Task: estimate the MACE-MPA-0+D3(BJ) (machine-learned potential) result for Y2BiSbO6 [R3].
Answer: G_Hill 28.01 GPa, VRH Young's modulus 68.14 GPa, ω_max(Γ) of the simulation cell 615.1 cm^-1, energy relative to the composition-weighted average of YBiO3 and YSbO3 in their R3c forms 15.84 meV per atom, isotropic Poisson ratio (VRH) 0.216 and polycrystalline longitudinal sound velocity 3.559 km s⁻¹